Computed values

- Ir(C2H4)2Cp adsorbed on Ir(111) precovered with 5.6 NH per nm², slab cell with a surface area of 1.61 nm²: r2SCAN+rVV10//rev-vdW-DF2 (remark: the same calculation in rev-vdW-DF2 missed its lab check on clean surfaces; the search may have missed a lower arrangement of the layer) formation energy (against Ir(C2H4)2Cp(g)) -1.12 eV
- interstitial O near the interface of Hf0.5Zr0.5O2/SiO2 on Si(001), 0.9 Å into the amorphous SiO2 from interface 1, the upper (001) face of Si against SiO2, bonded to 2 Si at charge +1, bonded to 2 Si at charge -2, Fermi level at the VBM of Si, against O2 molecules: HISS (remark: one site in one model; the defect moves or rebonds away from this site; not converged with the cell's size; its depth differs with its charge; not checked against measurements) E$_{f}$ (q = -2) -1.57 eV
- V_O containing one H in amorphous In_3Si_1Zn_2O_x, average over sites, Fermi energy at the conduction band bottom, with respect to ½O$_{2}$ and ½H$_{2}$: HSE (remark: a learned potential made the glass; not checked against measurements; some of its traps are shallow in r2SCAN, and may ionise in a larger cell; at some sites another trap is over 1 eV lower) E$_{f}$ (q = -1) 4.20 eV
- interstitial H near the interface of Al2O3 on cation-terminated In0.5Ga0.5As(001), 0.6 Å into the amorphous Al2O3 from interface 1, the upper cation-terminated (001) face of In0.5Ga0.5As against Al2O3, bonded to 1 O at charge +1, bonded to 1 O at charge -1, Fermi level at the VBM of In0.5Ga0.5As, against H2 molecules: r²SCAN (remark: one site in one model; the H stays a proton, with its electrons on the stack's own atoms; not converged with the cell's size; not checked against measurements) E$_{f}$ (q = 0) 1.06 eV
- cyclo[C(CHCH)CH(O)CHCHCH]* on Rh(100): optB88-vdW//rev-vdW-DF2 (remark: the same calculation in rev-vdW-DF2 missed its lab check) formation energy taking CH$_{4}$(g), H$_{2}$O(g) and H$_{2}$(g) as reference states 6.33 eV
- Si vacancy near the interface of a ZrO$_{2}$/SiO$_{2}$ stack on Si(001), 1.7 Å into the Si from interface 1, upper (001) face of Si against SiO$_{2}$, site bonded to 4 Si, E$_{F}$ at the Si VBM, vs. Si: r²SCAN (remark: one site in one model; a nearby site is lower; a lower state of another sort isn't counted; includes a wider rearrangement of the stack; not converged with the cell's size; not checked against measurements) E$_{f}$ (q = -2) 5.16 eV
- NH$_{2}$NH on Ru(0001) with 1.3 hfac nm⁻² preadsorbed, 1.59 nm² cell, hfac: hexafluoroacetylacetonate: RPBE//rev-vdW-DF2 (remark: the same calculation in rev-vdW-DF2 missed its lab check on clean surfaces) formation energy (reference species: NH$_{3}$(g), H$_{2}$(g)) 0.76 eV
- a Si vacancy near the interface of HfO2 on Si(001), 4.6 Å into the Si from interface 2, the lower (001) face of Si against HfO2, at a site bonded to 4 Si, Fermi level at the VBM of Si, against Si: HISS (remark: one site in one model; not checked against measurements) E$_{f}$ (q = +2) 3.85 eV, E$_{f}$ (q = +1) 3.81 eV, E$_{f}$ (q = 0) 4.00 eV
- interstitial hydrogen near the interface of SiO$_{2}$ with Si$_{0.5}$Ge$_{0.5}$(001) pseudomorphically strained to Si, 4.0 Å into the Si0.5Ge0.5 from interface 2, bonded to 2 Si at charge +1, bonded to 1 Si at charge -1, Fermi level at the VBM of Si0.5Ge0.5, against H2 molecules: HISS (remark: one site in one model; not checked against measurements) E$_{f}$ (q = 0) 1.72 eV, E$_{f}$ (q = -1) 2.13 eV
- Al(C2H5)(MeCp) adsorbed on Al-terminated D023-ZrAl3(110): optB88-vdW//rev-vdW-DF2 (remark: the same calculation in rev-vdW-DF2 missed its lab check; some starts fell apart, so it may be short-lived) ΔE$_{f}$ (vs. Al(s), CH$_{4}$(g), H$_{2}$(g)) 6.23 eV
- V_O near the orthorhombic HfO$_{2}$(100)/amorphous SiO$_{2}$ interface, 1.8 Å into the orthorhombic HfO2 from interface 2, at a site bonded to 3 Hf, Fermi level at the VBM of orthorhombic HfO2, against O2 molecules: HISS (remark: one site in one model; not converged with the cell's size; not checked against measurements) E$_{f}$ (q = +2) -2.25 eV, E$_{f}$ (q = +1) 2.30 eV, E$_{f}$ (q = 0) 6.99 eV, E$_{f}$ (q = -1) 12.98 eV
- O_i in a-In-Ga-Zn-O (In:Ga:Zn = 1:3:6), site whose q = 0 relaxed structure is a peroxide, Zn–O distances 1.96 and 1.98 Å to one O and 2.01 and 2.07 Å to its partner, n-type limit with E$_{F}$ at the CBM, ½O$_{2}$ reservoir: r²SCAN (remark: a learned potential made the glass; not checked against measurements, and a related check on crystals missed; one site in one model) E$_{f}$ (q = -2) -1.29 eV
- Hf replacing Si near the interface of (100)-oriented orthorhombic Hf$_{0.5}$Zr$_{0.5}$O$_{2}$ on amorphous SiO$_{2}$, 1.2 Å into the amorphous SiO2 from interface 2, at a site bonded to 4 O, Fermi level at the VBM of orthorhombic Hf0.5Zr0.5O2, against hcp Hf and Si: HISS (remark: one site in one model; a hybrid's energy for a metal is a doubtful reference; not checked against measurements) E$_{f}$ (q = 0) -1.72 eV
- Al(acac)Cl adsorbed on Al/Ru-terminated RuAl(110), acac: acetylacetonate: rev-vdW-DF2 (remark: this method missed its lab check) formation energy with Al(s), CH$_{4}$(g), H$_{2}$O(g), HCl(g) and H$_{2}$(g) as reference species 0.12 eV
- CH3CH2CH2CH adsorbed on Al-terminated Ni2Al3(10-11): RPBE//rev-vdW-DF2 (remark: the same calculation in rev-vdW-DF2 missed its lab check) formation energy (reference species: CH$_{4}$(g), H$_{2}$(g)) 3.00 eV
- Hf(HN(CH3)2)(N(CH3)2)2Cp(NH) adsorbed on Hf/N-terminated HfN(100): rev-vdW-DF2 (remark: this method missed its lab check; some starts fell apart, so it may be short-lived) formation energy relative to Hf(s), CH$_{4}$(g), NH$_{3}$(g) and H$_{2}$(g) 5.00 eV
- interstitial O in amorphous In-Ga oxide (In:Ga = 1:2), at a site where it rests at charge 0 as a peroxide ion, with O bonded to Ga at 1.91 Å, Ga at 1.94 Å, and O bonded to Ga at 1.99 Å, Ga at 2.03 Å, Fermi level at the conduction band minimum, against ½O2: r²SCAN (remark: a learned potential made the glass; not checked against measurements, and a related check on crystals missed; one site in one model; includes a lasting rearrangement of the glass) E$_{f}$ (q = -2) -0.99 eV
- O_i in a-In-Ga-Zn-O (In:Ga:Zn = 2:1:2), site whose relaxed geometry at charge 0 is a peroxide anion, neighbors Zn at 1.94 and 1.95 Å for one O, Ga at 1.90 Å and Zn at 2.10 Å for its partner, E$_{F}$ at the bottom of the conduction band, ½O$_{2}$ as reference: HSE06 (relaxed in HSE06) (remark: a learned potential made the glass; not checked against measurements, and a related check on crystals missed; one site in one model; includes a lasting rearrangement of the glass; a lower form of another sort isn't counted) E$_{f}$ (q = -1) 0.56 eV
- O-site F in amorphous Ga-Zn mixed oxide ([Ga]:[Zn] = 1:1), average over sites, Fermi energy at the conduction band bottom, with respect to ½F$_{2}$ and ½O$_{2}$: HSE06 (relaxed in HSE06) (remark: a learned potential made the glass; not checked against measurements) E$_{f}$ (q = +1) -0.01 eV
- near-interface interstitial O atom in the Al$_{2}$SiO$_{5}$-on-GaN(0001) stack, 1.3 Å into the amorphous Al2SiO5 from interface 2, the N face, (000-1), of GaN against Al2SiO5, bonded to 2 Al + 1 Si at charge +2, bonded to 3 Al at charge -2, Fermi level at the VBM of GaN, against O2 molecules: HSE (remark: one site in one model; its depth differs with its charge; not checked against measurements) E$_{f}$ (q = -1) 2.54 eV
- C2H5 adsorbed on Al-terminated Al3Ta(110) precovered with 4.3 C2H5 per nm², slab cell with a surface area of 1.4 nm²: r2SCAN+rVV10//rev-vdW-DF2 (remark: the same calculation in rev-vdW-DF2 missed its lab check on clean surfaces) formation energy (reference species: CH$_{4}$(g), H$_{2}$(g)) 1.55 eV, E$_{ads}$ − E$_{ads}$(clean surface), positive if weaker 0.37 eV
- near-interface N vacancy in Si$_{3}$N$_{4}$/GaN(1$\bar{1}$00), 0.5 Å into the GaN from interface 2, at a site bonded to 3 Ga + 1 Si, Fermi level at the VBM of GaN, against N2 molecules: r²SCAN (remark: one site in one model; includes a wider rearrangement of the stack; not converged with the cell's size; not checked against measurements) E$_{f}$ (q = +3) 1.07 eV, E$_{f}$ (q = +2) 2.23 eV
- interstitial O near the interface of amorphous SiO2 on amorphous InGaZnO4, 1.2 Å into the amorphous InGaZnO4 from interface 1, bonded to 1 In + 1 O at charge +2, bonded to 2 Ga + 1 In at charge -2, Fermi level at the VBM of amorphous InGaZnO4, against O2 molecules: r²SCAN (remark: one site in one model; the defect moves or rebonds away from this site; not checked against measurements) E$_{f}$ (q = 0) 1.14 eV
- interstitial oxygen in amorphous indium gallium oxide (In:Ga = 3:1), at a site where it sits at charge 0 as a peroxide ion, one O bonded to In at 2.11 and 2.13 Å, the other O to In at 2.12 Å and Ga at 2.14 Å, E$_{F}$ at the CBM, referenced to ½O$_{2}$: HISS (remark: a learned potential made the glass; not checked against measurements, and a related check on crystals missed; one site in one model; includes a lasting rearrangement of the glass) E$_{f}$ (q = -2) -1.68 eV